Computed values

Compound  Space group  Functional  Re(ε) at 633 nm  ε2 at 633 nm
Zr6NbBi2  P-62m  DFT (r2SCAN)  -1.5  24
MoOs3  #194  DFT (r2SCAN)  7.5  21
MgZrPd4Zn2  #123  DFT (r2SCAN)  -1.5  12
Mg4Ga5  #12  DFT (r2SCAN)  -23  41
Ba2PdZn4Ge3  #115  DFT (r2SCAN)  8.6  21
Nb2VMo3  P4/mmm  DFT (r2SCAN)  -1.2  24
Pd8Si2Bi  #12  DFT (r2SCAN)  -4.6  18
BaSrMgRh  #160  r2SCAN+rVV10  -2.4  10
La2Cu3AuAl4  #115  DFT (r2SCAN)  -2.0  13
NbAu2Zn  #123  DFT (r2SCAN)  -3.3  14
ScRhSi2  #62  DFT (r2SCAN)  18  20
Mg3ZrIr4  Im-3m  DFT (r2SCAN)  4.6  20
Mg4Ir7As6  #229  DFT (r2SCAN)  13  22
MgZr3N  #12  DFT (r2SCAN)  0.46  21
Ba2Pt6GaAl  R-3m  DFT (r2SCAN)  0.44  18
Pd4SbP  #36  DFT (r2SCAN)  -4.2  22